According to rev-vdW-DF2, Bi₃Ca₄SbSe₈F₄ (space group #107) has an excess enthalpy over a mechanical mixture of P4/nmm CaBiSe₂F and P4/nmm CaSbSe₂F of 1.851 meV per atom.